First-principles data

r²SCAN predicts that BiInF6 (space group R-3) has a bulk-to-shear modulus ratio of 0.80, a P-wave velocity V_P of 2.31 km s⁻¹, a shear-wave speed c_s of 1.58 km s⁻¹, an average sound velocity of 1.72 km s⁻¹, a Debye temperature of 200 K and a lower limit of lattice thermal conductivity of 0.46 W/m·K.